At the PBE0@PBE level, a neutral S monovacancy in sodium lutetium sulfide (No. 166) (28-atom simulation cell) shows a calculated largest eigenvalue gap in the neighborhood of the Fermi level of 2.240 eV and a calculated electronic gap between occupied and empty levels of 1.861 eV. At the r2SCAN meta-GGA level, Sc<sub>3</sub>InGaN<sub>5</sub> (No. 8) (remark: doubtful: it includes the strain energy of another functional's geometry) shows an excess enthalpy over a mechanical mixture of C2/m Sc<sub>3</sub>In<sub>2</sub>N<sub>5</sub> and C2/m Sc<sub>3</sub>Ga<sub>2</sub>N<sub>5</sub> of 13.49 meV atom⁻¹. According to RPBE, a neutral In-on-Ga antisite in LuIn<sub>2</sub>GaO<sub>6</sub> (No. 146) (40-atom host supercell, chemical potentials taken from the elemental phases) (remark: doubtful: it includes the strain energy of another functional's geometry) has an energy of formation of 1.04 eV. At the DFT (PBE) level, the (110) surface of CsCl-type HfOs (d<sub>slab</sub> = 11.4 Å) (remark: doubtful: it includes the strain energy of another functional's geometry) shows a surface energy per unit area of 2.57 J m-2. According to DFT (PBEsol), RhCuAg<sub>2</sub> (No. 65) has an average volume per atom of 14.6 Å³ per atom. According to LDA+U, the (001) surface of VF2 (P42/mnm) (4.9 Å film) has a total magnetic moment per atom of 1.00 μB/atom. According to DFT (PBEsol), sphalerite-type cadmium selenide has a maximum zone-centre phonon frequency ω<sub>max</sub> of the modelled cell of 183.5 1/cm. According to DFT (PBEsol), the (110) surface of alpha-cristobalite gallium phosphate (d<sub>slab</sub> = 5.0 Å) has a surface energy per unit area of 0.50 J m-2. According to r²SCAN+D3(BJ), a sheet of MoSSe (P-3m1) (3 layers) (remark: doubtful) has an ionization potential of 4.84 eV. According to DFT (PBE), neutral Li at an interstitial site in magnesium oxide (No. 139) ((001)-oriented, in-plane biaxial strain of -1.2%, supercell size 32 atoms) has a largest displacement of a host atom of 0.258 angstrom. At the WC level, a Ca atom occupying a Lu lattice site in LuYO<sub>3</sub> (No. 156) (1 out of 6) shows a calculated largest eigenvalue gap in the neighborhood of the Fermi level of 4.435 eV and a calculated electronic gap between occupied and empty levels of 0.000 eV. According to MACE-MPA-0 (machine-learned potential), a neutral Pt-on-Cu antisite in PtCuAl<sub>4</sub> (No. 123) (24-atom host supercell, chemical potentials taken from the elemental phases) has an energy of formation of -2.05 eV.